Crystal  Space group  Case  expt.  Method  Remark  Result
hexagonal Pr3Ga3Ge2O10S3  P-62c  at the r2SCAN geometry  -  r2SCANh  4f levels left out  calculated band-gap energy 4.48 eV
hcp Gd  P6_3/mmc  -  bulk modulus 39.1 GPa (hcp)  revPBE  -  bulk modulus 32 GPa